Mo substituting for Al at the Σ5 (310)[001] symmetric tilt grain boundary in θ-CuAl2, substituting for Al 2.2 Å from the boundary plane, one solute atom per 0.91 nm² by r²SCAN (remark: not checked against measurements) => segregation energy from a substitutional site in bulk CuAl2 (negative if bound) -0.03 eV